Simulation summary

| compound | functional | remark | result |
|---|---|---|---|
| a-SnO2-Ga2O3-ZnO-HfO2 (15.1 mol% ZnO, 9.7 mol% HfO2 and 7.5 mol% Ga2O3, balance SnO2) | r²SCAN+rVV10 | a learned potential made the glass | density 6.682 g/cm^3; tensile modulus 128 GPa; average number of nearest neighbors per cation 5.61; average bond length 2.046 Å; formation energy per atom (E_form) -1.96 eV/atom |
| a-Hf0.84Mg0.16O0.75N0.72 | r²SCAN+rVV10 | a learned potential made the glass | density 9.329 g/cm^3; tensile modulus 166 GPa; average number of nearest neighbors per cation 5.68; average bond length 2.126 Å; formation energy per atom (E_form) -2.61 eV/atom |
| a-ZrO2-La2O3-Nb2O5-Ta2O5 (11.2 mol% La2O3, 8.1 mol% Nb2O5 and 5.6 mol% Ta2O5, balance ZrO2) | r²SCAN+rVV10 | a learned potential made the glass | density 5.820 g/cm^3; tensile modulus 114 GPa; average number of nearest neighbors per cation 6.55; average bond length 2.185 Å; formation energy per atom (E_form) -3.52 eV/atom |
| amorphous Sc29Hf27La27Al17 oxynitride with 40% N | r²SCAN+rVV10 | a learned potential made the glass | density 6.205 g/cm^3; tensile modulus 125 GPa; average number of nearest neighbors per cation 5.56; average bond length 2.218 Å; formation energy per atom (E_form) -2.81 eV/atom |
| a-Hf0.64Sr0.22Sc0.14O1.29N0.28 | r²SCAN+rVV10 | a learned potential made the glass | density 7.530 g/cm^3; tensile modulus 112 GPa; average number of nearest neighbors per cation 5.94; average bond length 2.230 Å; formation energy per atom (E_form) -3.27 eV/atom |
| a-Se60Ge29Sb11 | r²SCAN+rVV10 | a learned potential made the glass | density 4.637 g/cm^3; tensile modulus 19.9 GPa; mean coordination number (MCN) 2.71; average bond length 2.463 Å; formation energy per atom (E_form) -0.182 eV/atom |
| amorphous Si69B31 oxide | r²SCAN+rVV10 | a learned potential made the glass | density 2.145 g/cm^3; tensile modulus 54.2 GPa; average number of nearest neighbors per cation 3.69; average bond length 1.556 Å; formation energy per atom (E_form) -2.86 eV/atom |
| amorphous Al85Y15 oxide | r²SCAN+rVV10 | a learned potential made the glass | density 3.547 g/cm^3; tensile modulus 145 GPa; average number of nearest neighbors per cation 4.79; average bond length 1.910 Å; formation energy per atom (E_form) -3.33 eV/atom |
| a-HfO2-Ta2O5-Al2O3 (13.8 mol% Ta2O5 and 11.9 mol% Al2O3, balance HfO2) | r²SCAN+rVV10 | a learned potential made the glass | density 8.289 g/cm^3; tensile modulus 151 GPa; average number of nearest neighbors per cation 6.03; average bond length 2.041 Å; formation energy per atom (E_form) -3.47 eV/atom |
| amorphous Fe57Co16Ge15B12 alloy | DFT (r2SCAN) | a learned potential made the glass | density 7.719 g/cm^3; mean coordination number (MCN) 11.9; average bond length 2.519 Å; formation energy per atom (E_form) 0.0411 eV/atom |
| a-Ta2O5-Al2O3 (32 mol% Al2O3, balance Ta2O5) | r²SCAN+rVV10 | a learned potential made the glass | density 6.603 g/cm^3; tensile modulus 97.0 GPa; average number of nearest neighbors per cation 5.26; average bond length 1.915 Å; formation energy per atom (E_form) -3.07 eV/atom |
| a-ZnO-GeO2-In2O3-Ga2O3 (30.4 mol% GeO2, 10.5 mol% In2O3 and 6.4 mol% Ga2O3, balance ZnO) | r²SCAN+rVV10 | a learned potential made the glass | density 5.430 g/cm^3; tensile modulus 85.0 GPa; average number of nearest neighbors per cation 4.59; average bond length 1.967 Å; formation energy per atom (E_form) -1.72 eV/atom |
| a-Te74As16Ga10 | r²SCAN+rVV10 | a learned potential made the glass | density 5.529 g/cm^3; tensile modulus 20.8 GPa; mean coordination number (MCN) 2.59; average bond length 2.715 Å; formation energy per atom (E_form) 0.0143 eV/atom |
| a-Hf0.13Te0.87O2 | r²SCAN+rVV10 | a learned potential made the glass | density 5.916 g/cm^3; tensile modulus 52.3 GPa; average number of nearest neighbors per cation 4.29; average bond length 1.984 Å; formation energy per atom (E_form) -1.44 eV/atom |
| amorphous Ga2O3/Ta2O5-doped TiO2 (13.6 mol% Ga2O3 and 4.7 mol% Ta2O5) | r²SCAN+rVV10 | a learned potential made the glass | density 4.571 g/cm^3; tensile modulus 117 GPa; average number of nearest neighbors per cation 5.33; average bond length 1.931 Å; formation energy per atom (E_form) -3.01 eV/atom |
| a-Al0.4Hf0.36Si0.24O0.75N0.7 | r²SCAN+rVV10 | a learned potential made the glass | density 6.006 g/cm^3; tensile modulus 172 GPa; average number of nearest neighbors per cation 4.86; average bond length 1.950 Å; formation energy per atom (E_form) -2.35 eV/atom |